DFT (r2SCAN) predicts that orthorhombic RhPd₆Zn₅ (space group Cmmm, No. 65) has an absorption cross section per unit volume of a small sphere in water from 400 to 700 nm of 18 μm²/μm³ and an absorption cross section per unit volume of a small sphere in water from 700 to 1350 nm of 3.9 μm²/μm³.
DFT (r2SCAN) predicts that orthorhombic Ba₄AlSbO₈ (space group Cmmm, No. 65) has a G of 51.3 GPa, a Young's modulus of elasticity of 132 GPa, a Poisson's ratio (μ) of 0.29, a mass per unit volume of 6.38 g/cc, a bulk modulus B of 104 GPa and a universal anisotropy index A^U of 0.44.
DFT (r2SCAN) gives cubic La₃Pd₆Ag₂ (space group Im3̄m, No. 229) an optical dielectric constant (real part, 633 nm) of -0.83 and an imaginary part of the dielectric function at 633 nm of 23.
r2SCAN + SOC gives wurtzite AlSb (space group P63mc) a valence-band spin-orbit splitting Δ_SO of 0.67 eV, a VB spin splitting of 0.00 meV, a spin splitting of the conduction band of 2 meV and a spin-splitting coefficient α_CB of 0.28 eV Å.
r2SCAN+rVV10 predicts that orthorhombic Y₄SnS₂ (space group Cmcm, No. 63) has a calculated band gap E_g of 0.00 eV.
DFT (r2SCAN) gives MgIrZn4 (space group P6/mmm) a heat of formation of -0.24 eV/atom.
DFT (r2SCAN) gives orthorhombic TaFeAs (space group Pnma, No. 62) an EFG tensor eigenvalue V_zz for As of -2.13 ×10²¹ V/m², a η of the EFG at As of 0.93, a magnitude of C_Q(As) of 16.0 MHz and a highest-frequency As NQR line of 9.07 MHz.
r2SCAN+rVV10 predicts that monoclinic C₁₄H₁₆N₂S₄ (space group C2/c, No. 15) has a B_0 of 12 GPa.
DFT (r2SCAN) predicts that trigonal AgSbF₆ (space group P3̄1c, No. 163) has a m_e* (∥ ab) of 0.65 m_0 and an electron m* (∥ c) of 0.59 m_0.
DFT (r2SCAN) gives orthorhombic TaIr (space group Pmma, No. 51) an average interband contribution to Im(ε) in the 800–2500 nm range of 46.
DFT (r2SCAN) gives monoclinic YSe₂ (space group P2₁/c, No. 14) an electron DOS effective mass of 0.42 m_0, an electron effective density of states (Nc) at 300 K of 6.7e+18 per cm³, a splitting between the lowest and second-lowest conduction bands of 0.62 eV, a m_h* of 0.16 m_0, a hole DOS mass m_dh of 1.9 m_0 and an effective density of states in the valence band at 300 K of 6.6e+19 per cm³.
hybrid DFT (HSE06) gives Li5VO4F (space group Cc) a calculated band gap E_g of 3.00 eV.
DFT (r2SCAN) predicts that orthorhombic Na₃Ca₂TaO₆ (space group Fddd, No. 70) has a bulk-to-shear modulus ratio of 1.55, a longitudinal wave velocity of 6.11 km s⁻¹, a v_t of 3.60 km s⁻¹, a mean sound speed of 3.99 km s⁻¹, a Debye temperature θ_D of 509 K and a minimum lattice contribution to the thermal conductivity of 1.4 W/m·K.
DFT (r2SCAN) predicts that cubic MgAgAuAl (space group F4̄3m, No. 216) has a mean atomic volume of 16.6 Å³ per atom.
r2SCAN+rVV10 gives triclinic C₈H₆F₃IO₆S (space group P1̄, No. 2) a first-neighbor distance r(H–O) of 0.99 Å, a first-neighbor distance r(C–H) of 1.08 Å, a first-neighbor distance r(C–O) of 1.25 Å, a first-neighbor distance r(C–F) of 1.33 Å, a nearest-neighbour spacing d(C–C) of 1.38 Å and a first-neighbor distance r(O–S) of 1.45 Å.
DFT (r2SCAN) gives tetragonal Fr₂RbZrOF₅ (space group I4mm, No. 107) a rubidium 4p occupation number per atom of 6.0, a centre of gravity of the occupied Rb 4p states with respect to the top of the valence band of -8.46 eV, a zirconium 4d occupation number per atom of 1.7, a centre of gravity of the occupied Zr 4d states with respect to the top of the valence band of -2.75 eV, an oxygen 2p occupation number per atom of 5.0 and a centre of gravity of the occupied O 2p states with respect to the top of the valence band of -0.15 eV.